Computed values

compound & space group & case & theory & remark & result \\
\hline
rhombohedral Al4HfZrC5 & #160 & - & r²SCAN & - & N(E) within ~0.4 eV of E_F 0.135 states/eV per atom \\
orthorhombic Nb2WMoSe8 & #25 & - & optB88-vdW & - & N(E) within ~0.4 eV of E_F 0.476 states/eV per atom \\
trigonal MnFeNi & #156 & - & GGA-PBEsol & - & N(E) within ~0.4 eV of E_F 1.395 states/eV per atom \\
trigonal Au3Cu3Sn5Bi & #156 & silver substituting for gold (site 2 of 3), 16.7% Ag-doped & rSCAN & - & N(E) within ~0.4 eV of E_F 0.357 states/eV per atom \\
cubic Cu7Ni & #225 & - & GGA-PBE & - & N(E) within ~0.4 eV of E_F 0.368 states/eV per atom \\
trigonal Co2NiSi6 & #164 & - & GGA-PBE & - & N(E) within ~0.4 eV of E_F 0.244 states/eV per atom \\
hexagonal Mg3Au & #194 & copper substituting for magnesium (11-fold site), (0001)-oriented, in-plane biaxial strain of -0.8%, 1 of 24 sites doped & GGA-PBE & - & N(E) within ~0.4 eV of E_F 0.318 states/eV per atom \\
monoclinic PtPdCo2SiGe3 & #6 & - & GGA-PBE & - & N(E) within ~0.4 eV of E_F 0.358 states/eV per atom; formation energy referenced to the Pm phases of PtPdCo2Si4 and PtPdCo2Ge4 8.092 meV atom⁻¹ \\
orthorhombic ZrPtSi2 & #26 & neutral vacant platinum site, 32-atom supercell & r²SCAN & - & N(E) within ~0.4 eV of E_F 0.451 states/eV per atom \\
Ni3S2 & R32 & Cl substituting for S, under -3% of biaxial strain in the (0001) plane, 7.14% Cl & GGA-PBE & - & N(E) within ~0.4 eV of E_F 0.533 states/eV per atom \\
rhombohedral Al4NiAg3 & #166 & - & GGA-PBE & - & N(E) within ~0.4 eV of E_F 0.388 states/eV per atom; highest zone-center phonon frequency of the computed cell 301.3 cm^-1; formation energy referenced to the R-3m phases of AlAg and AlNi 55.79 meV atom⁻¹ \\
L12 PtCu3 & - & neutral vacant platinum site, 32-atom supercell & GGA-PBEsol & - & N(E) within ~0.4 eV of E_F 0.405 states/eV per atom \\
RhPt2 & P-3m1 & Au substituting for Rh, under +1.5% of biaxial strain in the (0001) plane ({111} on the underlying cubic axes), 1 in 9 & vdW-DF & doubtful: the average over energy may be far from the value at the Fermi level itself, and can even change the other way & N(E) within ~0.4 eV of E_F 1.660 states/eV per atom \\
cubic TaAl12 & #204 & - & r²SCAN & doubtful & N(E) within ~0.4 eV of E_F 0.446 states/eV per atom \\
cubic Mo3Al2C & #213 & silicon substituting for carbon, substitution level 1/4 & GGA-PBEsol & - & N(E) within ~0.4 eV of E_F 0.629 states/eV per atom \\
PbSiGe2 & P3m1 & neutral Pb-on-Ge antisite (next to 3 Ge and 1 Si), 36-atom cell & r2SCAN+SOC & - & N(E) within ~0.4 eV of E_F 0.114 states/eV per atom \\
hexagonal TaNbCo3Ga & #187 & - & r²SCAN & - & N(E) within ~0.4 eV of E_F 1.189 states/eV per atom \\
hexagonal Sn & #194 & neutral tin self-interstitial, 32-atom supercell & GGA-PBEsol & - & N(E) within ~0.4 eV of E_F 0.214 states/eV per atom \\
monoclinic BiSb3Te6 & #8 & - & r²SCAN & - & N(E) within ~0.4 eV of E_F 0.128 states/eV per atom \\
rhombohedral Ti8C5 & #166 & nitrogen substituting for carbon (site 2 of 3), substitution level 1/20 & GGA-PBEsol & - & N(E) within ~0.4 eV of E_F 0.482 states/eV per atom \\
Ta4NbN5 & P-6m2 & Zr substituting for Nb, 1 in 4 & GGA-PBE & doubtful & N(E) within ~0.4 eV of E_F 0.133 states/eV per atom \\
trigonal Cu2HfP2 & #164 & neutral vacant hafnium site, 30-atom supercell & GGA-PBEsol & - & N(E) within ~0.4 eV of E_F 0.316 states/eV per atom \\
orthorhombic ZnCu2O3 & #59 & - & LDA+U & - & N(E) within ~0.4 eV of E_F 0.308 states/eV per atom \\
Ru2PtAg & P3m1 & - & rSCAN & - & N(E) within ~0.4 eV of E_F 0.678 states/eV per atom \\